formula & symmetry & case & measured & functional & remark & result \\
\hline
monoclinic niobium oxydiiodide (NbOI$_2$) & C2, no. 5 & - & - & PBE+D3(BJ) & - & volume 26.7 Å³ per atom \\
hexagonal Pt$_5$La & P6/mmm, no. 191 & - & - & DFT (PBE) & - & density of states within about 0.4 eV of the Fermi level 0.656 states/eV per atom \\
hexagonal Nb$_2$CO(11$\bar{2}$0) & P$\bar{6}$m2, no. 187 & film 9.0 angstroms in thickness & - & DFT (PBE) & - & density of states within about 0.2 eV of the Fermi level 0.645 states/eV per atom \\
trigonal Mg$_3$HgS$_2$Se$_2$(11$\bar{2}$0) & P3m1, no. 156 & film 6.2 angstroms in thickness & - & DFT (PBEsol) & - & electron affinity 3.83 eV \\
rock-salt columbium carbide(001) & Fm$\bar{3}$m, no. 225 & film 6.7 angstroms in thickness & - & DFT (PBEsol) & - & density of states within about 0.2 eV of the Fermi level 0.380 states/eV per atom \\
1T-TiTe2 & P-3m1 & neutral Ti vacancy, 27-atom cell & - & r2SCAN+D3(BJ) & - & density of states within about 0.4 eV of the Fermi level 0.433 states/eV per atom \\
rock-salt lead monosulfide(001) & Fm$\bar{3}$m, no. 225 & film 8.8 angstroms in thickness & bulk PbS (rocksalt, Fm-3m): smallest direct gap = 0.41 eV (300 K) & DFT (PBE) & - & theoretical smallest direct gap 0.920 eV \\
Ge2PbC3 & - & In substituting for Ge (4-fold site) in a sheet, under +1.2% of biaxial strain in its plane, 12.5% In & - & DFT (PBEsol) & - & density of states within about 0.4 eV of the Fermi level 0.243 states/eV per atom \\
cubic triiron aluminide (Fe$_3$Al) & Fm$\bar{3}$m, no. 225 & neutral vacant Fe site (VFe) (next to 4 Al and 4 Fe), 32 atoms/cell & - & DFT (PBE) & - & density of states within about 0.4 eV of the Fermi level 0.947 states/eV per atom; spin polarisation near the Fermi level -32.59 %; net spin moment of the cell 46.19 μB; largest spin moment on one atom 2.429 μB \\
trigonal MoNbSSe$_3$ & P3m1, no. 156 & substitutional Br impurity at the Se site (BrSe) (site 1 of 3), sublattice concentration 1/12 & - & PBE+D3(BJ) & - & substitution energy 0.25 eV \\
Co1 Fe1 Te2 & - & copper dopant on an iron site in a sheet, under +0.75% of biaxial strain in its plane, 11.1% Cu & - & DFT (PBEsol) & doubtful: the cells may be in different spin or electronic states, so their differences needn't come from the stated change & height between the outermost atoms 3.369 Å; mean distance from the doped site to its 8 nearest neighbours 2.622 Å \\
NbB2 & Cmmm & - & - & optB88-vdW & - & volume 9.3 Å³ per atom \\
trigonal MoWSeSTe$_2$ & P3m1, no. 156 & neutral vacant Mo site (VMo) (next to 3 Se and 3 Te), 36 atoms/cell & - & rev-vdW-DF2 & - & mean outward shift of the defect site's first shell of neighbours -0.041 Å; largest shift of a host atom 0.180 Å \\
cubic Co$_4$NbTa & F$\bar{4}$3m, no. 216 & substitutional Zn impurity at the Co site (ZnCo), sublattice concentration 1/16 & - & TPSS & - & density of states within about 0.4 eV of the Fermi level 1.434 states/eV per atom; spin polarisation near the Fermi level -1.05 %; net spin moment of the cell 0.441 μB; largest spin moment on one atom 0.052 μB \\
orthorhombic SnSrS$_3$(010) & Pnma, no. 62 & film 3.9 angstroms in thickness & - & PBE0@PBE & - & ionization potential 7.65 eV \\
hexagonal AuScGe(11$\bar{2}$0) & P6$_3$mc, no. 186 & film 8.7 angstroms in thickness & - & SevenNet-0 (machine-learned potential) & - & surface energy 0.89 J/m² \\
trigonal magnesium orthogermanate (Mg$_2$GeO$_4$) & P$\bar{3}$m1, no. 164 & neutral interstitial Li (Li$_{\mathrm{i}}$), 28 atoms/cell & Mg2GeO4 (spinel, Fd-3m): optical gap = 5.1 eV (film, spectroscopic ellipsometry) & DFT (PBEsol) & - & theoretical widest gap near the Fermi level 3.058 eV; theoretical gap between filled and empty levels 0.000 eV \\
alpha-SnO & P4/nmm & sheet, 4 layers & SnO (P4/nmm): electron affinity = 3.8 eV (printed film about 4 nm thick, UPS) & PBE+D3(BJ) & - & electron affinity 3.92 eV \\
InGaN2 & Pmc21 & (010) surface, 17.5 Å film & - & DFT (PBEsol) & - & electron affinity 4.69 eV \\
tetragonal AuCsO & I4/mmm, no. 139 & - & - & SevenNet-l3i5 (machine-learned potential) & - & elastic constant C44 5.27 GPa; Poisson's ratio (Hill average) 0.342; longitudinal speed of sound in a polycrystal 2.245 km/s; transverse speed of sound in a polycrystal 1.101 km/s; elastic Debye temperature 120.6 K \\
HfTaN2 & P-6m2 & (11-20) surface, 7.5 Å film & - & r2SCAN meta-GGA & - & mean distance to the nearest neighbour 2.112 Å; distance between the film's outermost nuclei 6.031 Å; shortest distance between two atoms 2.001 Å \\
alpha-sodium aluminum dioxide(11$\bar{2}$0) & - & film 4.3 angstroms in thickness & - & CHGNet 0.3.0 (machine-learned potential) & - & surface energy 1.15 J/m² \\
Zr2Rh4AlPb & R-3m & - & - & r2SCAN meta-GGA & - & density of states within about 0.4 eV of the Fermi level 0.540 states/eV per atom \\
orthorhombic Zn$_5$S$_4$Se & Imm2, no. 44 & - & - & PET-MAD-S 1.6 (machine-learned potential) & - & elastic Debye temperature 336.8 K \\